DFT results

Calculations on anatase-type SnO2 (I41/amd) (on the lattice of ZrO2) with PBEsol yield a lowest optical phonon at the zone centre (negative if imaginary) of 141.8 cm⁻¹, a mean electronic relative permittivity of 4.420 and a long-wavelength refractive index (mean over directions) of 2.102. In the lab, unstrained SnO2 (P42/mnm) shows a refractive index of 1.997 (at 589 nm). In the lab, unstrained SnO2 (rutile, P42/mnm) shows an electronic permittivity of 4.

Calculations on CsBiTe2 (R3m, #160) with r2SCAN yield a lowest optical phonon at the zone centre (negative if imaginary) of 41.81 cm⁻¹.

With r²SCAN+D3(BJ), we obtain for H3Te2 (P1, #1) a lowest optical phonon at the zone centre (negative if imaginary) of 27.80 cm⁻¹.

Calculations on LiNbO3-type lithium tantalate with PBEsol yield a lowest optical phonon at the zone centre (negative if imaginary) of 140.6 cm⁻¹, a mean electronic relative permittivity of 5.188, a long-wavelength refractive index (mean over directions) of 2.278 and a birefringence (extraordinary less ordinary index) of 0.032. Experiment gives it an electronic permittivity of 4.497 (single crystal, in the basal plane, 300 K, polarized infrared reflectivity), a refractive index of 2.18 (single crystal, at 633 nm, listed as n0) and a size of the birefringence of 0.006 (single crystal, at 589 nm).

With PBEsol, we obtain for KSrBi (P4/nmm, #129) a lowest optical phonon at the zone centre (negative if imaginary) of 28.04 cm⁻¹, an onset of strong absorption (10 per μm) of 1.677 eV, a reflectance at 589 nm of 35.72 %, a refractive index at 589 nm of 3.672, an extinction coefficient at 589 nm of 1.012 and a refractive index at 193 nm of 0.750.

Calculations on CmPt2 (Fd-3m) with LDA yield a lowest optical phonon at the zone centre (negative if imaginary) of 44.35 cm⁻¹.

Calculations on ZnPb3Se2Te2 (Cmmm, #65) with MACE-MPA-0 (machine-learned potential) yield a lowest optical phonon at the zone centre (negative if imaginary) of -67.83 cm⁻¹.

Calculations on Zr3Mo5 (Im-3m, #229) with SevenNet-l3i5 (machine-learned potential) yield a lowest optical phonon at the zone centre (negative if imaginary) of 91.25 cm⁻¹.

Calculations on CaAu4Sn (F-43m, #216) with PET-OMat-S (machine-learned potential) yield a lowest optical phonon at the zone centre (negative if imaginary) of -28.25 cm⁻¹.

Calculations on CdZn4Se3Te2 (Cm, #8) with MACE-MPA-0 (machine-learned potential) yield a lowest optical phonon at the zone centre (negative if imaginary) of 34.90 cm⁻¹.

Calculations on Ti3SiO (Pm-3m) with PBEsol yield a lowest optical phonon at the zone centre (negative if imaginary) of 155.7 cm⁻¹.

Calculations on VCu7Ge2 (I4/mmm, #139) with MACE-MPA-0 (machine-learned potential) yield a lowest optical phonon at the zone centre (negative if imaginary) of 70.84 cm⁻¹.

With r2SCAN, we obtain for orthoenstatite-type magnesium metagermanate a lowest optical phonon at the zone centre (negative if imaginary) of 59.36 cm⁻¹.

With MACE-MPA-0 (machine-learned potential), we obtain for Ba2IrO6 (Fm-3m) a lowest optical phonon at the zone centre (negative if imaginary) of -68.56 cm⁻¹.

With HISS, we obtain for Cd6SnSiNF (F-43m, #216) a lowest optical phonon at the zone centre (negative if imaginary) of -89.14 cm⁻¹.

With PBEsol, we obtain for Mn3Ru4Zn (R-3m) a lowest optical phonon at the zone centre (negative if imaginary) of 119.6 cm⁻¹.